Simulation summary

formula	space group	theory	incompressibility [GPa]
TaNbMo$_{2}$C$_{3}$	#160	PET-MAD-S 1.6 (machine-learned potential)	253